Calculated properties

We ran DFT-r2SCAN on Sr<sub>6</sub>SiGeO<sub>2</sub> (space group Imm2, orthorhombic) and found that its direction-averaged hole mass m<sub>h</sub> (harmonic mean) is 0.134 m₀, its highest phonon frequency at q = 0 for the cell used in the calculation is 350.6 1/cm and its E<sub>mix</sub> (ref. Sr<sub>3</sub>SiO and Sr<sub>3</sub>GeO, both Imma) is 0.026 meV per atom. When Ga<sub>2</sub>GeSe (space group I-42d, tetragonal) is calculated with DFT-PBEsol, the direction-averaged hole mass m<sub>h</sub> (harmonic mean) is 0.064 m₀, the polycrystalline shear modulus in the Voigt-Reuss-Hill approximation is 32.14 GPa, the VRH-averaged elastic modulus E is 81.21 GPa, the elastic constant C<sub>11</sub> is 85.30 GPa, the elastic constant C<sub>12</sub> is 44.86 GPa and the elastic constant C<sub>13</sub> is 41.51 GPa. When Sc4SSeTe4 (space group Pm) is calculated with LAK, the direction-averaged hole mass m<sub>h</sub> (harmonic mean) is 0.323 m₀. We ran TM on Cs<sub>2</sub>K<sub>2</sub>BeAs<sub>2</sub> (space group R-3m, rhombohedral) and found that its direction-averaged hole mass m<sub>h</sub> (harmonic mean) is 1.594 m₀.